Computed values

formula & space group & case & theory & result \\
\hline
tetragonal Pt$_{9}$TaHf$_{2}$ & P4/mmm & Zr substitutional on Hf, site fraction 1/4 & r2SCAN & a-axis lattice constant 3.993 Å; unit cell dimension c 12.02 Å; average distance from the impurity site to the 12 nearest atoms 2.841 Å; lattice volume change on a per-atom basis 0.189 % \\
Ge6Si5C & Pmm2 & Al substituting for Si (site 2 of 5), 1 in 20 & r2SCAN & a-axis lattice constant 3.781 Å; cell length b 3.803 Å; unit cell dimension c 16.23 Å; average distance from the impurity site to the 4 nearest atoms 2.346 Å; lattice volume change on a per-atom basis 0.278 % \\
cubic Co$_{7}$Hf$_{4}$Ge$_{6}$ & Im$\bar{3}$m & Pt substitutional on Ge, site fraction 1/12 & r2SCAN & a-axis lattice constant 7.790 Å; average distance from the impurity site to the 5 nearest atoms 2.594 Å; lattice volume change on a per-atom basis 0.414 % \\
tetragonal Cu$_{4}$Ni$_{2}$Ca & I4/mmm & - & r2SCAN & a-axis lattice constant 6.224 Å; unit cell dimension c 4.799 Å; mass density 7.355 g/cm³; mean nearest-neighbour distance 2.459 Å; closest atom–atom distance 2.400 Å \\
Y6SiTe3Se2 & C2/m & - & r2SCAN & a-axis lattice constant 7.274 Å; cell length b 12.59 Å; unit cell dimension c 7.457 Å; mass density 5.667 g/cm³; mean nearest-neighbour distance 2.887 Å; average distance between Si and its 6 nearest neighbours 2.787 Å \\
Sc5Si6 & P2/m & Hf substituting for Sc (site 2 of 3), 1 in 20 & r2SCAN & a-axis lattice constant 3.702 Å; cell length b 3.933 Å; unit cell dimension c 13.50 Å; average distance from the impurity site to the 7 nearest atoms 2.750 Å; lattice volume change on a per-atom basis -0.356 % \\
tetragonal ZnSrSb$_{2}$ & P4/nmm & Ca substitutional on Sr, site fraction 1/8 & r2SCAN & a-axis lattice constant 4.389 Å; unit cell dimension c 11.52 Å; average distance from the impurity site to the 12 nearest atoms 3.546 Å; lattice volume change on a per-atom basis -0.963 % \\
kesterite-type CZTSe & - & Pd substitutional on Sn, site fraction 1/4 & r2SCAN & a-axis lattice constant 5.700 Å; unit cell dimension c 11.18 Å; average distance from the impurity site to the 4 nearest atoms 2.464 Å; lattice volume change on a per-atom basis -1.859 % \\